DFT results

r2SCAN with semicore states run on amorphous 2:1:2 indium-gallium-zinc oxide, O atom (bonded to 2 In and 1 Ga at 1.83 to 2.22 Å), defect-free, quenched sample 5 (remark: such values missed their lab check; a learned potential made the glass) finished: quadrupole coupling C_Q of ¹⁷O = 4.85 MHz
optB86b-vdW on r2SCAN geometries run on hafnium diboride in P6/mmm, hexagonal, vacancy-mediated migration of Be, on Hf's site, paired with a vacancy of Hf (remark: the same calculation in r2SCAN missed its lab check; may not be converged with the cell's size) finished: activation energy of diffusion at a fixed vacancy concentration = 4.60 eV
rev-vdW-DF2 run on H2 adsorbed on Si-terminated Mo3Si(110) precovered with 8.9 Si per nm², 1.35 nm² cell finished: net Bader charge on the adsorbate = -0.01 e, work function change on adsorption = -0.01 eV, highest harmonic wavenumber of the adsorbate = 4257 cm-1
r2SCAN+rVV10 run on substrate-free Hf0.5Zr0.5O2 film 6 cation layers thick, cut parallel to the (001) plane of the tetragonal P42/nmc crystal, indexed on a 3.6 × 3.6 × 5.2 Å cell, Hf and Zr in alternate planes, at +1.5% biaxial strain, bare (remark: not checked against measurements; it may have no barrier to the lower form; only metastable) finished: surface stress along the cell's 5.14 Å edge (positive if tensile) = -2.27 N/m, surface stress perpendicular to the cell's 5.14 Å edge (positive if tensile) = -2.25 N/m, magnitude of the shear surface stress along the cell's 5.14 Å edge = 3.34 N/m
LAK on r2SCAN geometries run on amorphous oxide of In and Ga in the atomic ratio 2:1, O atom (neighbours In at 2.05 Å (which has 5 O), In at 2.06 Å (5 O), In at 2.16 Å (6 O); 2.6 Å from the defect) at an O vacancy (charge +2; the missing O was bonded to 4 In; nearest metals In at 2.3 Å, In at 2.4 Å, In at 2.5 Å, In at 2.8 Å and In at 3.0 Å) (remark: such values missed their lab check; a learned potential made the glass) finished: quadrupole coupling C_Q of ¹⁷O = 4.01 MHz, field-gradient asymmetry η = 0.79
r²SCAN run on diamond cubic Si in Fd-3m, Pt on Si's site next to interstitial Li, charge -1, Cs symmetry (remark: the ground state's spin is unsure) finished: bond length Li-Pt (at the defect, 64-site cell, one k-point) = 2.432 Å, net spin moment = 2 μB
rev-vdW-DF2 run on reaction Ni(EtCp)2(g) + 1/2 Si2H6(g) → NiSi(s) + 2 cyclo[C(CHCH3)CHCHCHCH](g) + 5/2 H2(g) (remark: this method missed its lab check, putting depositions too far uphill) finished: electronic reaction energy = 0.17 eV, reaction free energy with each gas at 1 bar (200 °C) = -2.02 eV, reaction free energy with each gas at 1 bar (300 °C) = -2.40 eV, reaction free energy with each gas at 1 bar (400 °C) = -2.79 eV
LAK on r2SCAN geometries run on Al-site-doped AlAs (F-43m) with 3.4×10²⁰ Zn atoms per cm³ (1.56% of that sublattice), periodic array of neutral dopants, at the undoped r2SCAN lattice, no spin-orbit coupling (remark: not checked against measurements) finished: shift of the valence band edge on doping (aligned at the host's cores) = 0.088 eV, spectral weight kept by the valence band edge = 85 %, share of the valence band edge on Zn = 3.5 %, shift of the conduction band edge on doping (aligned at the host's cores) = 0.031 eV, spectral weight kept by the conduction band edge = 99 %, share of the conduction band edge on Zn = 0.5 %
HISS run on C interstitial near the Al2O3/4H-SiC(0001) interface, 1.7 Å into the 4H-SiC from interface 2, the C face, (000-1), of 4H-SiC against Al2O3, bonded to 2 C at charge +2, bonded to 2 C + 1 Si at charge -2 (remark: one site in one model; a metastable level in HSE06; includes a wider rearrangement of the stack; the defect moves or rebonds away from this site; not converged with the cell's size; the same calculation in HSE06 missed its lab check) finished: transition level above valence band of 4H-SiC (+2/+1) = 1.60 eV, transition level above valence band of 4H-SiC (+1/0) = 1.06 eV
HSE06 on r2SCAN geometries run on amorphous 3:2:1 indium-gallium-zinc oxide, In atom (neighbours O at 2.05, 2.11, 2.11, 2.22 and 2.26 Å; nearest metal Ga at 2.91 Å; 2.28 Å from the defect) at an O vacancy (charge +2; the missing O was bonded to 1 In and 2 Ga; nearest metals In at 2.3 Å, Ga at 2.3 Å, Ga at 2.4 Å, In at 2.9 Å and In at 3.4 Å) (remark: such values missed their lab check, which had only other elements; a learned potential made the glass; includes a lasting rearrangement of the glass; the sign means little, as η is near 1) finished: quadrupole coupling C_Q of ¹¹⁵In = -276 MHz, field-gradient asymmetry η = 0.97
r2SCAN+rVV10 run on layered hexagonal (held flat) Al0.75Sc0.25N with O on 6.25% of the anion sites and compensating vacancies on 2.08% of the cation sites, clamped to the wurtzite phase's (0001) plane at -3% biaxial strain, one quasi-random Al35Sc12N45O3 cell finished: effective coordination number of Al = 3.1, mean bond length of Al = 1.772 Å, effective coordination number of Sc = 4.0, mean bond length of Sc = 1.986 Å, effective coordination number of N = 3.1, mean bond length of N = 1.808 Å
rev-vdW-DF2 run on splitting of surface-bound Si2H6 into surface-bound SiH3SiH2 and H on the Co/Si-terminated (100) face of CoSi already carrying 3.4 CO adsorbates per square nanometer, 1.17 nm² cell (remark: this method missed its lab check on clean surfaces' barriers; no saddle was found on the path; the clean surface's value is doubtful; the top lies below the separated reactants or products) finished: energy of the proposed path's top less that on the clean surface, both relative to the gas = -0.28 eV